Calculated properties

At the HISS level, gallium tin selenide (Ga2SnSe3) [No. 186] shows a band gap calculated with HISS of 1.59 eV and a calculated difference between the lowest direct and fundamental band gaps (E_dir − Eg) in HISS of 0.30 eV.

According to DFT (PBEsol), Ti4SiP3 [P-6m2] has a V/N of 15.3 Å3/atom.

According to DFT (r2SCAN), the (01-12) surface plane of copper aluminum titanium sulfide (Cu5Al9TiS20) [No. 166] has a work function of 5.73 eV.

According to DFT (r2SCAN), LiVO3 (lithium metavanadate) [No. 14] has a formation energy from the elements of -2.53 eV per atom.

At the Boltzmann equation in r²SCAN, with Be's mass set to 65.4 level, Zn3BeS4 [P-43m] (temperature: 300, mass of: Be, mass: 65.4) shows an average lattice thermal conductivity at 300 K (BTE, r2SCAN) with the atomic mass of one element changed of 25.11 W/mK, a largest principal value of the r2SCAN BTE lattice thermal conductivity tensor at 300 K with the mass of one element artificially altered of 25.11 W/mK, a r2SCAN BTE phonon thermal conductivity κph in the direction of poorest heat conduction at 300 K, with one element assigned a different mass of 25.11 W/mK, a κ_lat anisotropy ratio (max/min) at 300 K from the r2SCAN phonon BTE with mass substitution on a single element of 1.00, a κ_lat (avg., isotopically pure, 300 K, r2SCAN-BTE, mass of one element modified) of 26.30 W/mK and a mean fractional linewidth ⟨Γ/ω⟩ at T = 300 K from the phonon BTE (r2SCAN, one element assigned a different mass) of 1.49 %.

According to HSE06, intrinsic part, bands filled at 300 K, Bi3SbAs2 [No. 8] has an intrinsic spin Hall conductivity calculated with HSE06 of 432 ħ/e S/cm and a HSE06 spin Hall conductivity with spin polarization parallel to the spin current of 358 ħ/e S/cm.

According to r²SCAN+U, Pt2TiO6 [P21212] has a formation energy from the elements of -1.56 eV per atom.

According to DFT (r2SCAN), DyMg2Rh3 intermetallic [No. 164] (remark: 4f moments left out) has a magnetic moment per atom of 0.00 μB/atom.

According to hybrid DFT (HSE06), MoAs2Te2 [R3m] has a calculated lowest direct bandgap of 1.47 eV.

At the DFT (r2SCAN) level, In4Sn3 intermetallic [No. 166] shows a V/N of 26.8 Å3/atom.

At the DD-r²SCANH with spin-orbit coupling level, chalcopyrite CuInS2 [I-42d] shows a calculated Eg of 1.05 eV. In experiments on it, the band gap is 1.53 eV (chalcopyrite, 300 K).

According to DFT (r2SCAN), ScInMoO6 [Pbcn] has a formation energy from the elements of -2.50 eV per atom.